With r²SCAN, we obtain for ZnO (wurtzite), Na content 25% and In content 25% of cation sites (stress-free, Zn24Na12In12O48 SQS supercell, one configuration, monodomain) (remark: the same calculation in r2SCAN+rVV10 missed its lab check; functionals disagree widely) a d33,f of a substrate-clamped film along the c axis of 40.49 pm/V.